Calculated properties

When YInNb2O8 (space group P2) is calculated with PET-OMAD-S (machine-learned potential) (remark: doubtful: the cell and its end members may not have kept one structure), the ΔE$_{mix}$ vs. P2/c InNbO$_{4}$ and P2/c YNbO$_{4}$ is 21.83 meV atom⁻¹.